First-principles data

At the a learned potential (on structures that it relaxed and DFT didn't) level, Rb2SF6 (Pc) (ion: Rb, by: vacancy, directions: 1) shows a Rb vacancy migration barrier along the lowest-energy path (machine-learning potential) of 0.28 eV.